1. Fr<sub>4</sub>FeGa<sub>3</sub>S<sub>8</sub> in P1, triclinic: r²SCAN+rVV10 Fe spin moment magnitude (with SOC) 3.61 μB
2. Cs<sub>2</sub>Cu<sub>2</sub>IrO<sub>6</sub> in R-3m, rhombohedral: r²SCAN+U Cu spin moment magnitude (with SOC) 0.24 μB
3. YTiSn in P4/nmm, tetragonal: r²SCAN Y spin moment magnitude (with SOC) 0.17 μB, Ti spin moment magnitude (with SOC) 0.83 μB, net spin moment μ<sub>S</sub> from a spin-orbit calculation 0.57 μB per formula unit
4. PuPd<sub>2</sub>Si<sub>2</sub> in I4/mmm, tetragonal: r²SCAN Pu spin moment magnitude (with SOC) 4.64 μB
5. CoNi<sub>2</sub>Pt<sub>6</sub> in P-1, triclinic: r²SCAN Co spin moment magnitude (with SOC) 2.24 μB, Ni spin moment magnitude (with SOC) 0.98 μB, Pt spin moment magnitude (with SOC) 0.33 μB, net spin moment μ<sub>S</sub> from a spin-orbit calculation 5.84 μB per formula unit
6. Fe<sub>2</sub>PtAu in P4/mmm, tetragonal: r²SCAN Fe spin moment magnitude (with SOC) 3.22 μB, Pt spin moment magnitude (with SOC) 0.39 μB, net spin moment μ<sub>S</sub> from a spin-orbit calculation 6.62 μB per formula unit
7. actinium plutonium nitride (Ac₂PuN₄) in I4/mmm: r²SCAN Pu spin moment magnitude (with SOC) 2.03 μB, N spin moment magnitude (with SOC) 0.13 μB, net spin moment μ<sub>S</sub> from a spin-orbit calculation 1.89 μB per formula unit
8. La<sub>2</sub>ScSn<sub>2</sub> in Immm, orthorhombic: r²SCAN Sc spin moment magnitude (with SOC) 0.35 μB
9. Ni3TeO6 in R3: r²SCAN+U Ni spin moment magnitude (with SOC) 1.69 μB
10. Ti<sub>2</sub>Co<sub>2</sub>RhIrAl<sub>2</sub> in P-4m2, tetragonal: r²SCAN Co spin moment magnitude (with SOC) 1.39 μB, net spin moment μ<sub>S</sub> from a spin-orbit calculation 0.07 μB per formula unit
11. CrTa<sub>2</sub>Te<sub>6</sub> in C2/m, monoclinic: r²SCAN+rVV10 Cr spin moment magnitude (with SOC) 3.01 μB
12. Gd<sub>2</sub>PdPt<sub>3</sub>Sn<sub>2</sub> in P3m1, trigonal: r²SCAN Gd spin moment magnitude (with SOC) 7.06 μB, net spin moment μ<sub>S</sub> from a spin-orbit calculation 14.54 μB per formula unit